1. AuAg₂ (C2/m, monoclinic): r²SCAN average Ag Bader charge 0.12 e, average Au Bader charge -0.24 e